compound  space group  theory  remark  mixing energy relative to Sn and Ge in the I41/amd structure [meV/atom]
Sn₃Ge₅  I4̄2m, no. 121  r2SCAN meta-GGA  doubtful: the cell and its end members may not have kept one structure  31.45